SnIn<sub>2</sub>Ni<sub>3</sub> (P6/mmm) was studied in SevenNet-0 (machine-learned potential), where its cell volume per atom equals 17.5 Å^3/atom.
Within DFT (LDA), PbLi<sub>2</sub>GeSe<sub>2</sub>S<sub>2</sub> (Fmm2) is found to have a cell volume per atom of 20.9 Å^3/atom.